DFT results

| Crystal | Case | Theory | Result |
|---|---|---|---|
| gas-phase reaction HfF4(CO) → HfF4 + CO | - | PBE0-D3(BJ) | Hf-C bond length to the leaving ligand in the reactant 2.683 angstrom; total Mayer-Wiberg bond order to the leaving ligand 0.24; relaxed bond force constant k_relaxed for the bond that dissociates 27 N/m; net charge on the dissociating ligand in the undissociated reactant from Bader analysis 0.04 e; electronic dissociation energy with fragments kept at their geometries in the reactant 40 kJ/mol |
| gas-phase reaction Hf(iBu)Cl3 → HfCl3 + iBu | - | PBE0-D3(BJ) | Hf-C bond length to the leaving ligand in the reactant 2.150 angstrom; total Mayer-Wiberg bond order to the leaving ligand 0.89; relaxed bond force constant k_relaxed for the bond that dissociates 232 N/m; net charge on the dissociating ligand in the undissociated reactant from Bader analysis -0.45 e; electronic dissociation energy with fragments kept at their geometries in the reactant 364 kJ/mol |
| gas-phase reaction HfCl3(dmp) → HfCl3 + dmp | dmp: 3-dimethylaminopropyl | PBE0-D3(BJ) | Hf-C bond length to the leaving ligand in the reactant 2.215 angstrom; Hf-N bond length to the leaving ligand in the reactant 2.420 angstrom; total Mayer-Wiberg bond order to the leaving ligand 1.15; net charge on the dissociating ligand in the undissociated reactant from Bader analysis -0.44 e; electronic dissociation energy with fragments kept at their geometries in the reactant 498 kJ/mol |
| gas-phase reaction HfCpEt3 → HfCpEt2 + Et | - | PBE0-D3(BJ) | Hf-C bond length to the leaving ligand in the reactant 2.221 angstrom; total Mayer-Wiberg bond order to the leaving ligand 0.82; relaxed bond force constant k_relaxed for the bond that dissociates 177 N/m; net charge on the dissociating ligand in the undissociated reactant from Bader analysis -0.57 e; electronic dissociation energy with fragments kept at their geometries in the reactant 358 kJ/mol |